Simulation summary

1. Mn at the Σ7 symmetric tilt GB with (321) boundary plane and [-111] rotation axis in fcc Cu, A = 0.96 nm² per solute: r2SCAN (remark: not checked against measurements) segregation energy to the free surface, referenced to a substitutional solute in bulk Cu, most favourable site on either fracture surface (negative favours segregation) -0.16 eV